Calculated properties

| formula | symmetry | method | bulk modulus [GPa] |
|---|---|---|---|
| tetragonal YZr4Ru5 | P4/mmm | PBEsol | 178 |